First-principles data

formula & symmetry & system & functional & remark & result \\
\hline
Al3P2As & Imm2 & - & PET-OMAD-S (machine-learned potential) & - & θ_D from elastic constants 449.8 K \\
ordered Ba0.5Sr1.5AuO2I & Cm & - & DFT-HSE06 & doubtful: it includes the strain energy of another functional's geometry & mixing energy relative to Ba2AuO2I and Sr2AuO2I in the R-3m structure 5.703 meV/atom \\
Y6SnGeC2 & Fm-3m & - & HISS & - & mean atomic volume 23 Å^3/atom \\
Rb3SbF6 & R3 & - & DFT-PBEsol & - & mean atomic volume 21 Å^3/atom \\
SnGe2Sb2Te6 & R3m & under 6 GPa pressure & rVV10 & - & lowest ω_opt(Γ) (< 0 if imaginary) 35.13 1/cm \\
ordered Ga0.4Al0.6N & R3m & (0001) plane strained biaxially by -3.6% & DFT-r2SCAN & without LO-TO splitting & maximum zone-center phonon frequency (no LO-TO splitting) 895 1/cm \\
Li2CdI4 & P-42m & (001) plane strained biaxially by +1.2% & r2SCAN+D3(BJ)-ATM & - & strain energy E_s 0.347 meV/atom; ⟨σ_∥⟩ (tension positive) 0.126 GPa \\
NbCoGe & P4/nmm & - & r2SCAN+rVV10 & - & mean density of states in a window of roughly ±0.2 eV centred on E_F 0.394 states/eV per atom \\
TaPt2Al & P4/mmm & - & DFT-HSE06 & - & lowest ω_opt(Γ) (< 0 if imaginary) 87.11 1/cm \\
PtZrF6 & R-3 & - & SevenNet-0 (machine-learned potential) & doubtful: it relaxed to a cell whose proportions differ from the given one's by over 8% & second-order elastic constant C44 15.00 GPa; Poisson's ratio (Hill) 0.279; polycrystalline longitudinal sound velocity 2.564 km s⁻¹; aggregate shear-wave velocity V_S 1.420 km s⁻¹; θ_D from elastic constants 187.1 K \\
Ag2CS3 & P2_1/m & - & HSE06+D3(BJ) & - & calculated bandgap 0.7 eV \\
Mg3HfPd4 & P4/mmm & - & HSEsol & - & mean density of states in a window of roughly ±0.2 eV centred on E_F 0.387 states/eV per atom \\
Mg5CdO6 & P4/mmm & at the lattice parameters of Mg5ZnO6 & DFT-HSE06 & - & calculated smallest direct gap 5.268 eV \\
TlGaF6 & R-3 & - & DFT-r2SCAN & - & relative permittivity ε_r (electronic contribution, averaged over directions) 2.554; polarization-averaged long-wavelength refractive index 1.598; birefringence n_∥ − n_⊥ relative to the optic axis 0.023 \\
BaCu2O2 & I41/amd & +3% shear strain between [100] and [001] & DFT (LDA) & - & strain energy E_s 0.725 meV/atom; τ 0.485 GPa \\
ScPdSn & P63mc & - & DFT-PBEsol & - & isotropic shear modulus μ (Hill approximation) 35.07 GPa; isotropic Young's modulus in the Voigt–Reuss–Hill (VRH) scheme 93.92 GPa; second-order elastic constant C11 193.5 GPa; second-order elastic constant C12 126.4 GPa; second-order elastic constant C13 74.65 GPa; second-order elastic constant C33 81.72 GPa \\